Calculated properties

At the r²SCAN+rVV10 level, C<sub>4</sub>H<sub>16</sub>As<sub>2</sub>N<sub>2</sub>O<sub>8</sub> in P2<sub>1</sub>/c, no. 14 shows a quadrupole coupling size (N) of 1.58 MHz and a highest NQR line (N) of 1.53 MHz.

According to r²SCAN, Ga<sub>2</sub>NbRu<sub>3</sub> in P4/mmm, no. 123 has a permittivity at 633 nm (ε1) of 16 and a permittivity at 633 nm (ε2) of 25.

At the r²SCAN level, La6Au2S in P21/c shows a field gradient Vzz (S) of 0.47 ×10²¹ V/m², a field gradient's asymmetry (S) of 0.37, a quadrupole coupling size (S) of 0.789 MHz and a highest NQR line (S) of 0.403 MHz.

According to r²SCAN, Fe<sub>9</sub>ScZr<sub>2</sub> in R-3m, no. 166 has a nearest neighbours (Fe–Fe) of 2.44 Å, a nearest neighbours (Zr–Fe) of 2.86 Å and a nearest neighbours (Sc–Fe) of 2.88 Å.

According to r²SCAN, Pd8GaAs2 in Immm has a states at the Fermi level per eV per atom of its element (Pd 4d) of 0.25, a states at the Fermi level per eV per atom of its element (Ga 4s) of 0.064, a states at the Fermi level per eV per atom of its element (Ga 4p) of 0.24, a states at the Fermi level per eV per atom of its element (As 4s) of 0.060 and a states at the Fermi level per eV per atom of its element (As 4p) of 0.41.

At the r²SCAN+rVV10 level, Cl<sub>6</sub>ScU in C2/m, no. 12 shows a hole mass (along [101]) of 15 m_e.

At the r²SCAN level, Y4Zn2GaAl in R-3m shows a resistivity times mean free path along worst axis of 23.4 ×10⁻¹⁶ Ω m².

According to r²SCAN, Si<sub>3</sub>Yb in I4/mmm, no. 139 has a states at Fermi level with spin-orbit coupling of 0.67 per eV per atom.